Simulation summary

GFN1-xTB (tight binding) gives trigonal NbPtS3Se (#156) (remark: doubtful: it relaxed to a cell whose proportions differ from the given one's by over 8%; without LO-TO splitting) a highest Γ-point phonon frequency of 304 cm-1.

r2SCAN meta-GGA predicts that rhombohedral Ti2Se3 (#167) (remark: without LO-TO splitting) has a highest Γ-point phonon frequency of 315 cm-1.

HSE06 hybrid DFT predicts that tetragonal SrNbNO2 (#108) (remark: without LO-TO splitting) has a highest Γ-point phonon frequency of 960 cm-1.

PET-MAD-S 1.6 (machine-learned potential) predicts that orthorhombic RbCsGaF5 (#47) (remark: without LO-TO splitting) has a highest Γ-point phonon frequency of 512 cm-1.